Simulation summary

Calculations on the CuInS₂(010) surface (space group Pna2₁, no. 33) (film thickness 15.5 Å) with r2SCAN+D3(BJ) yield a surface energy of 0.67 J/m2. Calculations on the LaYAgCu(110) surface (space group F4̄3m, no. 216) (film thickness 12.7 Å) with MS-PBEl (remark: doubtful: it includes the strain energy of another functional's geometry) yield a surface energy of 0.88 J/m2. With MACE-MPA-0 (machine-learned potential), we obtain for the β-BiFeO₃(100) surface (film thickness 8.3 Å) (remark: not the ground state) a surface energy of 0.66 J/m2. Calculations on the Au₆GeBi₂(0001) surface (space group P3̄m1, no. 164) (film thickness 12.3 Å) with HSE12 (remark: doubtful: it includes the strain energy of another functional's geometry) yield a surface energy of 0.54 J/m2.